DFT results

orthorhombic W2Mo(001) (Fmmm), t_film = 13.4 Å | DFT (LDA) | computed Eg: 0.00 eV
rhombohedral PbSiAs2 (R3m), nanosheet, 3-layer stack | PBE+D3(BJ) | average distance from each atom to its closest neighbor: 2.460 Å | geometric thickness (center to center of the outermost atoms): 22.30 Å | mean interlayer distance: 8.702 Å
cubic ordered ZnTe0.75Se0.25 (P-43m) | PBEsol+D3(BJ) | Poisson's ratio νH in the Hill approximation: 0.321 | longitudinal wave speed cL in a polycrystal: 3.874 km/s | speed of sound (shear waves, polycrystal): 1.989 km/s | θD^el: 222.6 K
tungsten, film with its surfaces parallel to the (110) planes, approximately 13 Å thick, with Ag on the outermost W sites | DFT-PBEsol | electron work function: 4.60 eV
rhombohedral ordered Sn0.125Si0.875 (R3), substitutional antimony impurity at the tin site (SbSn), sublattice concentration 1/4 | DFT-PBE | ΔE_sub: 0.27 eV
orthorhombic yttrium chromite(100) (Pnma), t_film = 11.0 Å | DFT-PBEsol (remark: not the ground state) | maximum site-projected spin moment: 2.213 μ_B
ZnSnSi2O7 (C2), Sb substituting for Si, 1 in 6 | HSE06+D3(BJ) (remark: doubtful) | net μ_spin per cell: 1 μ_B
orthorhombic titanium orthosilicate (Pmn2_1) | DFT-PBEsol | hole effective mass (harmonic mean over directions): 1.741 m₀
rhombohedral ordered InP0.5Sb0.5 (R-3m) | DFT-PBEsol | E_f: -0.01 eV/atom
rhombohedral YSc2In2N5 (R3m) | DFT-r2SCAN | computed width of the largest electronic gap close to EF: 1.609 eV | computed HOMO-LUMO gap: 1.609 eV
trigonal CSi3(11-20) (P3m1), t_film = 5.1 Å | DFT (LDA) (remark: doubtful: it includes the strain energy of another functional's geometry) | specific surface energy: 1.20 J m-2
In6P3SbAs2 (P31m) | DFT-PBEsol | unit cell dimension a: 7.392 Å | unit-cell edge length c: 7.027 Å | calculated density: 5.260 g/cc | average distance from each atom to its closest neighbor: 2.589 Å | minimum interatomic distance: 2.555 Å
rutile-type vanadium(II) fluoride(001), t_film = 4.9 Å | DFT-PBE | net magnetic moment μ: 1.00 μB per atom
trigonal TaNbCN(11-20) (P3m1), t_film = 9.0 Å | DFT-PBEsol | DOS near EF (about ±0.2 eV): 0.573 states/eV per atom
trigonal ordered WS0.5Se1.5 (P3m1), substitutional chlorine impurity at the selenium site (ClSe) (site 2 of 3), sublattice concentration 1/12 | DFT-PBE (remark: doubtful: it includes the strain energy of another functional's geometry) | ΔE_sub: 1.21 eV
Au4Cu (C2/m) | DFT-PBEsol | DOS near EF (about ±0.2 eV): 0.295 states/eV per atom
tetragonal lanthanum copper oxysulfide(100) (P4/nmm), t_film = 4.0 Å | PBEsol+U+D3 | conduction band minimum below the vacuum level: 2.80 eV
hexagonal diamond Sn (P63/mmc), (0001) surface, 7.6 Å film, hydrogen-capped | DFT-PBEsol | E_surf with the bulk solid and H2 molecules as reference states: 0.369 J m-2
tetragonal Cs2PtClF5 (I4mm) | DFT-PBEsol | V/N: 21.9 Å3/atom
monoclinic In2Al5AsP6 (Cm) | PET-MAD-S 1.6 (machine-learned potential) | GH: 40.41 GPa | polycrystalline Young's modulus (Hill): 102.3 GPa | largest normal-mode wavenumber at the simulation cell's Brillouin-zone center: 437.2 cm-1 | Poisson's ratio νH in the Hill approximation: 0.265 | empirically estimated Vickers hardness: 6.102 GPa | longitudinal wave speed cL in a polycrystal: 6.156 km/s
rhombohedral ordered Sn0.4Si0.6 (R3m), substitutional phosphorus impurity at the silicon site (PSi) (site 4 of 6), dopant: P, 5.56% | DFT-PBEsol | unit cell dimension a: 4.129 Å | unit-cell edge length c: 51.12 Å | average of the 4 shortest interatomic distances from the doping site: 2.509 Å | change in average atomic volume: -0.340 %
hexagonal SnMoS4 (P-6m2), substitutional bismuth impurity at the tin site (BiSn), sublattice concentration 1/4 | PET-OMat-S+D3(BJ) (machine-learned potential) | ΔE_sub: 1.24 eV
rhombohedral FeNiHfTiO6 (R3) | CHGNet 0.3.0 (machine-learned potential) | C44: 35.76 GPa | largest normal-mode wavenumber at the simulation cell's Brillouin-zone center: 590.4 cm-1 | formation energy referenced to the R3 phases of FeNiTi2O6 and FeNiHf2O6: 0.683 meV/atom | Poisson's ratio νH in the Hill approximation: 0.357 | longitudinal wave speed cL in a polycrystal: 5.342 km/s | speed of sound (shear waves, polycrystal): 2.520 km/s
HfZrSe4 (I-4m2), neutral Hf vacancy, 30-atom cell, from the pure elements | DFT-PBE | defect formation energy: 5.55 eV